[HLE17] Cs2SiH6 (space group Fm-3m), Ga substituting for Si, 1 in 8: net spin magnetisation per cell = 0.999 μB, maximum local spin moment = 0.089 μB
[HSE06] BaBi4In (space group F-43m, cubic), Mg on the In site, 1 out of 4 (remark: doubtful: it includes the strain energy of another functional's geometry): substitution energy = 0.42 eV
[r²SCAN+rVV10] Mg6CoSn2 (space group P-62m): average DOS within approximately ±0.4 eV of the Fermi level = 0.414 states/eV per atom
[PBEsol] CoIrSiTi (110) surface (space group F-43m, cubic), d_slab = 4.2 Å (remark: not the ground state): surface energy = 1.86 J/m2
[HSE12s] AgAl5 (space group P-3m1, trigonal), Pb on the Al site (site 1 of 3), 1 out of 20: average DOS within approximately ±0.4 eV of the Fermi level = 0.339 states/eV per atom
[AM05] ditantalum silicide (space group I4/mcm, tetragonal), Li on the Si site, 1 out of 8: average DOS within approximately ±0.4 eV of the Fermi level = 0.602 states/eV per atom
[rVV10] HfS2 (space group R-3m), sheet, 2 layers: electron effective mass m* = 0.44 m₀
[r2SCAN] Co2IrTi3 (space group P4/mmm, tetragonal), neutral Ti vacancy defect (8-fold site), supercell size: 24 atoms, reference: pure elements (remark: doubtful: it includes the strain energy of another functional's geometry): defect formation energy = 2.82 eV
[MACE-MPA-0 (machine-learned potential)] Ti5NiGa4 (space group P4/mmm): K0 = 125 GPa
[LDA] MnFe2Co4Pd2 (space group P3m1) (remark: doubtful: it includes the strain energy of another functional's geometry): enthalpy of formation = 0.14 eV per atom
[r2SCAN] PtNi8 (space group I4/mmm), (101) surface, 12.8 Å film: average DOS within approximately ±0.2 eV of the Fermi level = 1.166 states/eV per atom, electron spin polarization in an energy window around EF = -71.12 %, maximum local spin moment = 0.939 μB
[MACE-MPA-0 (machine-learned potential)] Cu2GaAl3 (space group P-4m2), neutral Al vacancy (site 3 of 3), 48-atom cell, from the pure elements: defect formation energy = 1.55 eV
[MACE-MPA-0 (machine-learned potential)] Ti6C5O (space group C2/m), (010) surface, 4.5 Å film: surface energy = 3.99 J/m2
[TPSS] strontium disilicide (space group P-3m1, trigonal): average DOS within approximately ±0.4 eV of the Fermi level = 0.212 states/eV per atom
[r2SCAN] GaIn5N5Sb (space group P3m1, trigonal), neutral N vacancy defect (site 2 of 5), 36 atoms per supercell: mean radial shift ⟨Δr⟩ of the defect's first neighbours (negative if inward) = -0.093 angstrom, largest host-atom relaxation distance = 0.268 angstrom
[PBEsol] AgFr3K2Sb2 (space group R-3m, rhombohedral), Sn on the Sb site, 1 out of 8: net spin magnetisation per cell = 1 μB, maximum local spin moment = 0.227 μB
[PBEsol] niobium(IV) sulfide (space group R3m, rhombohedral), two-dimensional structure, thickness of 4 layers: average DOS within approximately ±0.2 eV of the Fermi level = 0.664 states/eV per atom
[r2SCAN] Au2CuPd2 (110) surface (space group C2/m, monoclinic), d_slab = 10.6 Å: surface energy = 1.54 J/m2
[HSE06] baddeleyite-type titanium(IV) oxide (space group P2_1/c, monoclinic), Na on the Ti site, 1 out of 8 (remark: doubtful): theoretical widest DOS gap near the Fermi level EF = 1.607 eV [measured: undoped TiO2 (anatase, I41/amd): band gap 3.2 eV]
[HSE06] Ge3Si (space group Pmma, orthorhombic), C on the Ge site (site 1 of 3), 1 out of 24: substitution energy = 2.38 eV
[r²SCAN+rVV10] Fe3Al2Si (space group P63/mmc), (10-10) surface, 12.4 Å film: net magnetization = 0.99 μB/atom
[HSE06] PSbZr2 (space group P6_3/mmc, hexagonal): average DOS within approximately ±0.2 eV of the Fermi level = 0.199 states/eV per atom
[HSE06] Ca2CuPd2 (100) surface (space group Fdd2, orthorhombic), d_slab = 4.8 Å (remark: doubtful: it includes the strain energy of another functional's geometry): surface energy = 0.98 J/m2
[r2SCAN] AuGa2La (space group R-3m, rhombohedral), Ge on the Ga site, 1 out of 16: a-axis length = 4.351 angstrom, lattice parameter c = 16.24 angstrom, mean dopant-site bond length (CN = 10) = 2.987 angstrom, volume change per atom = -0.058 %
[LDA] Ni6Sb (space group P4/mmm, tetragonal), neutral Ni vacancy defect (site 2 of 3), 28 atoms per supercell: average DOS within approximately ±0.4 eV of the Fermi level = 1.448 states/eV per atom, electron spin polarization in an energy window around EF = -23.49 %, net spin magnetisation per cell = 6.045 μB, maximum local spin moment = 0.499 μB
[r2SCAN] Ag9Cu3Sn4 (space group Pm, monoclinic), Ge on the Sn site (site 4 of 4), 1 out of 8: average DOS within approximately ±0.4 eV of the Fermi level = 0.278 states/eV per atom
[r2SCAN] In2Si2O7 (space group C2/m), Mn substituting for In, 1 in 6: net spin magnetisation per cell = 4 μB, maximum local spin moment = 3.512 μB
[HSE06] Ge5MoSi5W4 (space group Cm, monoclinic): average DOS within approximately ±0.4 eV of the Fermi level = 0.096 states/eV per atom
[r²SCAN+D3(BJ)] D022 tantalum trialuminide, Pd on the Al site (site 2 of 2), 1 out of 27: average DOS within approximately ±0.4 eV of the Fermi level = 0.255 states/eV per atom
[BEEF-vdW] TaNi (space group P4/mmm): average DOS within approximately ±0.4 eV of the Fermi level = 0.925 states/eV per atom
[HSE06] SiTi5 (100) surface (space group Cmmm, orthorhombic), d_slab = 5.9 Å (remark: doubtful: it includes the strain energy of another functional's geometry): surface energy = 1.84 J/m2
[r²SCAN+rVV10] MnO4Ti (space group P2/c, monoclinic), neutral Mn vacancy defect, 24 atoms per supercell (remark: not the ground state): net spin magnetisation per cell = 5 μB, maximum local spin moment = 2.474 μB